tetragonal Cu2Bi2LaO4Te2 (space group I4/mmm) by r2SCAN+rVV10 => interband imaginary permittivity ε″ at 3 eV 4.9, interband imaginary permittivity ε″ at 5 eV 8.0
Sn3(AsO4)F3 (space group R3), 119Sn Mössbauer spectrum by r2SCAN meta-GGA => Sn isomer shift δ (vs. CaSnO3 or SnO2) 3.34 mm/s, nuclear quadrupole splitting of Sn 2.13 mm/s, principal EFG component Vzz at the Sn site -25.1 ×10²¹ V/m², EFG asymmetry parameter η at the Sn site 0.36
monoclinic Sc6GeC2S3 (space group C2/m) by r2SCAN meta-GGA => unscreened Drude ħω_p 2.11 eV, minimum unscreened plasma energy over polarizations 1.87 eV, first (lowest) plasmon energy 18.62 eV, αs (opaque sample) 62 %, visible light transmittance of a 10 nm film 38 %, width of the hyperbolic frequency range 0.00 eV
Sc4FeRu (space group P4/mmm) by r2SCAN meta-GGA => density 4.76 g/cm^3
rhombohedral ZnIr4Sc3 (space group R-3m) by r2SCAN meta-GGA => width of the hyperbolic frequency range 0.00 eV, absorptive part ε2 of the interband dielectric function averaged from 800 to 2500 nm 26
tetragonal Pd15Hf4Mg (space group P4/mmm) by r2SCAN meta-GGA => real part of the dielectric function at 633 nm 27, Im(ε) at 633 nm 31
Pt2AgGa2 (space group P4/mbm) by r2SCAN meta-GGA => wavelength of the reflectance dip 470 nm, reflectivity at the dip 47 %
hexagonal Sr4OBr6 (space group P63mc) by r2SCAN+rVV10 => mean net atomic charge of Sr from Bader analysis 1.59 e, mean net atomic charge of O from Bader analysis -1.50 e, mean net atomic charge of Br from Bader analysis -0.81 e